Task: estimate the r2SCAN result for Y₄GaN₃ (P6₃/mmc).
Answer: magnetization M 0.0 Bohr magnetons per atom

Task: estimate the DD-r²SCANH with spin-orbit coupling result for Ag₃InGa₂Se₆ (I4̄).
Answer: calculated energy gap 1.4 eV

Task: estimate the r2SCAN result for ScPtSn (P6̄2c).
Answer: bandwidth of hyperbolic dispersion 0.00 eV, C* (CIE L*C*h) 1, lightness L* 77, colour coordinate a* -1, CIELAB b* 0.0 and minimum principal-axis plasma energy ħω_p,min 1.33 eV

Task: estimate the Boltzmann equation in r²SCAN+rVV10 result for MgCdTe₂ (P4̄m2).
Answer: relative coherence contribution to the lattice thermal conductivity at 300 K (BTE, r2SCAN) 0.90 %, ratio of maximum to minimum directional lattice thermal conductivity at 300 K from the Boltzmann transport equation with the r2SCAN functional 1.14, lattice thermal conductivity along the least conductive direction at 300 K (BTE, r2SCAN) 4.85 W/m-K, average phonon linewidth-to-frequency ratio at 300 K from the Boltzmann transport equation with r2SCAN 1.33 % and direction-averaged lattice thermal conductivity κL at 300 K from dispersion-corrected r2SCAN 5.3 W/m-K

Q: What does r2SCAN give for double perovskite Ca₂ScNbO₆?
A: The max. principal κL (300 K, BTE, r2SCAN) is 5.24 W/m-K.

Q: What does PBEsol, with HSE06's band energies give for RbNbO₃ (P4mm)?
A: The μ(m*_DOS/m0)^(3/2) for holes is 35 cm2/V·s and the basal-plane hole mobility (tetragonal, trigonal or hexagonal crystal) is 7 cm2/V·s.

Task: estimate the r2SCAN result for the (11-1) surface of Bi3O5 (C2/m).
Answer: E_vac − E_VBM 5.8 eV

Task: estimate the HSE06 result for Mg14HgZnO16 (P4/mmm).
Answer: V/N 10 Å³/atom

Q: What does r2SCAN give for YTi₂Fe₉ (P4/mbm)?
A: The bulk modulus B is 133 GPa.

Task: estimate the strained cells' levels (r²SCAN, without spin-orbit coupling) result for CdInSbTe (R3m).
Answer: hole deformation potential 2.3 eV

Q: What does r²SCAN+rVV10 give for the (01-1) surface of Bi3VO7 (P-1)?
A: The surface energy per unit area is 0.6 J m⁻².

Task: estimate the HSE06, on the structure from r²SCAN result for Li3SbS4 (Pmn21).
Answer: electronic contribution to the relative permittivity at the HSE06 level 4.00